Computed values

Q: What does B3LYP-D4/C-PCM give for Si–N bond cleavage in Si(CH$_{2}$SiH$_{3}$)(OH)$_{2}$-NHSiH$_{3}$ (SiCN cluster model) by HF with H$_{3}$PO$_{4}$ in aqueous solution (3 more waters included explicitly, 1 mol dm⁻³ etchant with its components already associated, proceeds associatively) (remark: this method missed its lab check; ωB97M-V's Si-N barriers are far below those from measured etch rates)?
A: The Gibbs energy change at 25 °C on going from the structure at the foot of the ωB97M-V barrier to the one at its top is 38.2 kJ/mol.

Q: What does r2SCAN ΔSCF on r2SCAN+rVV10 geometries give for an N atom (bonded to 2 C and Sn; one of 2 alike) of intact adsorbed Sn(NMe2)4 on bare, unpassivated NiSi(010) (space group No. 62, Pnma setting, b shortest) (surface coverage 0.44 nm⁻²) (remark: not checked against measurements; the thin slab distorts; the surface is metastable, as it has a lower form; at best metastable, as a reacted form is lower)?
A: The N 1s BE shift vs. N bonded to 2 C and Sn in Sn(NMe2)4(g) (WF of adsorbate-free surface added) is -1.51 eV, the N 1s core-level shift excluding final-state screening (vs. N coordinated to 2 C and one Sn in Sn(NMe2)4 gas, adsorbate-free substrate work function added) is 0.31 eV and the final-state (screening) part of the N 1s shift (relative to N bonded to 2 C and Sn in gaseous Sn(NMe2)4, after adding the adsorbate-free surface's work function) is -1.82 eV.

Q: What does r2SCAN+rVV10 give for the reaction Ge-Se + NH3 → Ge-NH2 + H-Se of one molecule with one Ge-Se bond in GeSe glass (post-reaction structure for a 2.4 Å scissile bond chosen as representative, where the attacked germanium had 4 Se ligands and the leaving selenium bound 2 Ge at 98° to the bond) (remark: a learned potential made the glass)?
A: The Bader charge on Ge at the site of attack is 1.25 e, the partial charge (Bader) on the leaving Se is -0.22 e, the q$_{Bader}$(N of the molecule) is -1.33 e and the q$_{Bader}$(transferred H) is -0.06 e.

Task: estimate the LDA result for rock salt Zn0.67Mg0.33O with Sc on 12.5% of the cation sites and compensating vacancies on 6.25% of the cation sites (stress-free, one quasi-random Zn23Mg16Sc6O48 cell) (remark: the same calculation in r2SCAN+rVV10 missed its lab check).
Answer: energy difference from the wurtzite phase, E − E$_{wurtzite}$ -122.4 meV per formula unit